Simulation summary

RPBE-D3(0) on r2SCAN+rVV10 geometries run on single Se atom on free-standing monolayer 1H-MoS2 with O substituting one S in the top layer (remark: r2SCAN+rVV10 missed the one such barrier measured; bonds of the sheet break open; new bonds form within the sheet; partly strain, at r2SCAN+rVV10's lattice constant) finished: energy of the membrane-crossing transition state relative to the separated atom and sheet = 5.93 eV, relative energy of the penetration transition state, pristine-sheet adatom reference = 7.45 eV
HSE06+rVV10 on r2SCAN+rVV10 geometries run on one calcium atom on an unsupported 1H-WSe2 monolayer with two neighbouring columns of selenium removed (remark: the same calculation in r2SCAN+rVV10 missed its lab check; an electronic state is unsure; the highest hop lies on one face, not in the crossing) finished: penetration transition-state energy vs. free atom = -1.96 eV, energy at the through-sheet saddle point with respect to an adatom on the defect-free sheet = -1.22 eV
r2SCAN+rVV10 run on one Re adatom on defective free-standing monolayer 1T-PtSe2 (one Pt vacancy) (remark: this method missed its lab check; the top is a crossing of two electronic states) finished: penetration transition-state energy vs. free atom = -3.14 eV, energy of the penetration transition state referenced to bulk Re = 4.82 eV
r2SCAN+rVV10 run on isolated C atom on free-standing pristine single-layer 1H-WS2 (remark: r2SCAN+rVV10 missed the one such barrier measured; the top is a crossing of two spin states, not a saddle) finished: energy of the membrane-crossing transition state relative to the separated atom and sheet = -0.78 eV
rev-vdW-DF2 on r2SCAN+rVV10 geometries run on one S atom on free-standing graphene with a six-atom hole (one ring) whose 6 rim atoms each carry one F (remark: r2SCAN+rVV10 missed the one such barrier measured; partly strain, at r2SCAN+rVV10's lattice constant) finished: energy of the membrane-crossing transition state relative to the separated atom and sheet = 0.32 eV, relative energy of the penetration transition state, pristine-sheet adatom reference = 1.16 eV
rev-vdW-DF2 on r2SCAN+rVV10 geometries run on one Si atom on free-standing monolayer h-BN with a 21.8° tilt grain boundary of pentagons and heptagons containing B–B bonds, the defect, once relaxed, is different on its two sides, one of which is termed upper (remark: r2SCAN+rVV10 missed the one such barrier measured; bonds of the sheet break open; partly strain, at r2SCAN+rVV10's lattice constant) finished: energy of the membrane-crossing transition state relative to the separated atom and sheet = 0.50 eV, relative energy of the penetration transition state, pristine-sheet adatom reference = 1.27 eV
r2SCAN+rVV10 on rev-vdW-DF2 geometries run on Cs/1H-NbS2 free-standing monolayer with one S2 double vacancy, both S atoms of a column removed (one Cs atom) (remark: this method missed its lab check; noisy, as this method makes the sheet falsely magnetic) finished: penetration transition-state energy vs. free atom = 1.06 eV, energy at the through-sheet saddle point with respect to an adatom on the defect-free sheet = 4.93 eV
r2SCAN+rVV10 run on Ta on free-standing pristine 1L 1H-MoS2 under +4% biaxial strain (tensile) (remark: this method missed its lab check; the highest hop lies on one face, not in the crossing) finished: penetration transition-state energy vs. free atom = -2.77 eV, energy of the penetration transition state referenced to bulk Ta = 5.54 eV
r2SCAN+rVV10 run on one Si atom on free-standing graphene with a four-atom hole (one C and its three neighbours) (remark: not checked against measurements; roughly relaxed, and needn't be a minimum or a saddle) finished: energy relative to the gas-phase atom at the neck of the widest pore = 0.14 eV
RPBE on r2SCAN+rVV10 geometries run on one Nb atom on free-standing monolayer InSe with one Se vacancy in the upper face (remark: the same calculation in r2SCAN+rVV10 missed its lab check; the highest hop lies on one face, not in the crossing) finished: penetration transition-state energy vs. free atom = -2.43 eV, energy at the through-sheet saddle point with respect to an adatom on the defect-free sheet = 0.01 eV
HSE06+rVV10 on r2SCAN+rVV10 geometries run on single Sr atom on freestanding 1T-HfS2 monolayer with one S vacancy in the top S layer (remark: the same calculation in r2SCAN+rVV10 missed its lab check; the path didn't fully converge) finished: penetration transition-state energy vs. free atom = 0.22 eV, energy at the through-sheet saddle point with respect to an adatom on the defect-free sheet = 3.54 eV
rev-vdW-DF2 on r2SCAN+rVV10 geometries run on one F atom on free-standing monolayer h-BN with a 21.8° tilt grain boundary of pentagons and heptagons containing N–N bonds, the defect, once relaxed, is different on its two sides, one of which is termed upper (remark: r2SCAN+rVV10 missed the one such barrier measured; bonds of the sheet break open; partly strain, at r2SCAN+rVV10's lattice constant) finished: energy of the membrane-crossing transition state relative to the separated atom and sheet = 0.91 eV, energy of the penetration transition state referenced to ½ F2 = 2.09 eV, relative energy of the penetration transition state, pristine-sheet adatom reference = 3.00 eV
RPBE-D3(0) on r2SCAN+rVV10 geometries run on isolated P atom on free-standing pristine single-layer 1H-MoS2 (remark: r2SCAN+rVV10 missed the one such barrier measured; partly strain, at r2SCAN+rVV10's lattice constant) finished: energy of the membrane-crossing transition state relative to the separated atom and sheet = 2.40 eV
RPBE on r2SCAN+rVV10 geometries run on single Sc atom on freestanding 1T-HfSe2 monolayer with two Se vacancies at nearest sites on opposite faces (remark: the same calculation in r2SCAN+rVV10 missed its lab check; may not be converged; the empty opening is metastable) finished: penetration transition-state energy vs. free atom = -2.26 eV, energy at the through-sheet saddle point with respect to an adatom on the defect-free sheet = 1.33 eV
HSE06-D3(BJ) on r2SCAN+rVV10 geometries run on one O atom on free-standing monolayer h-BN with a 21.8° tilt grain boundary of pentagons and heptagons containing B–B bonds, the defect, once relaxed, is different on its two sides, one of which is termed upper (remark: r2SCAN+rVV10 missed the one such barrier measured; bonds of the sheet break open; partly strain, at r2SCAN+rVV10's lattice constant) finished: energy of the membrane-crossing transition state relative to the separated atom and sheet = -4.60 eV, energy of the penetration transition state referenced to ½ O2 = -1.92 eV, relative energy of the penetration transition state, pristine-sheet adatom reference = -3.20 eV
RPBE on r2SCAN+rVV10 geometries run on one Pb atom on free-standing graphene with a divacancy whose 4 rim atoms are replaced by O (remark: the same calculation in r2SCAN+rVV10 missed its lab check; the highest hop lies on one face, not in the crossing) finished: penetration transition-state energy vs. free atom = 1.73 eV, energy at the through-sheet saddle point with respect to an adatom on the defect-free sheet = 1.70 eV
rev-vdW-DF2 on r2SCAN+rVV10 geometries run on one P atom on suspended h-BN monolayer with 6 O atoms substituted at the rim of a four-atom vacancy made of one N and its three neighbours (remark: r2SCAN+rVV10 missed the one such barrier measured; partly strain, at r2SCAN+rVV10's lattice constant) finished: energy of the membrane-crossing transition state relative to the separated atom and sheet = 1.64 eV, relative energy of the penetration transition state, pristine-sheet adatom reference = 1.80 eV
r2SCAN+rVV10 run on single Cr atom on freestanding 1T-ZrS2 monolayer with one S vacancy in the top S layer (remark: this method missed its lab check) finished: penetration transition-state energy vs. free atom = -0.67 eV, energy of the penetration transition state referenced to bulk Cr = 3.08 eV, lowest-energy-site energy with respect to an adatom on the pristine monolayer = -0.03 eV, energy at the through-sheet saddle point with respect to an adatom on the defect-free sheet = 2.10 eV
HSE06+rVV10 on r2SCAN+rVV10 geometries run on one In adatom on free-standing monolayer 1H-MoS2 with two S vacancies, one per face at the closest possible separation, under 6% biaxial tensile strain (remark: the same calculation in r2SCAN+rVV10 missed its lab check; the saddle is unconfirmed) finished: penetration transition-state energy vs. free atom = -3.95 eV, energy at the through-sheet saddle point with respect to an adatom on the defect-free sheet = -1.37 eV